Computed values

When gaseous BBr3(NHMe2) (name: tribromo(dimethylamine)boron) is calculated with ωB97M-V//ωB97X-D3(BJ), the B 2p share of the extra electron's orbital in the fragmented anion is 47 %, the Br 4p share of the extra electron's orbital in the fragmented anion is 23 %, the B 2s share of the extra electron's orbital in the fragmented anion is 15 %, the share of the extra electron's orbital in the fragmented anion that lies outside the free atoms' occupied shells is 11 % and the root-mean-square radius of the extra electron's orbital in the fragmented anion is 1.8 Å.